First-principles data

With r2SCAN, we obtain for the (001) surface of Y10AuP5S4 (P4/mmm) a surface energy γ of 0.75 J/m2.
With r2SCAN, we obtain for the (211) surface of RuRh3Al4 (Im-3m) a surface energy γ of 2.66 J/m2.